Computed values

r²SCAN predicts that LaAg6F12 (R-3, No. 148) has an effective mass of electrons of 4.60 m₀.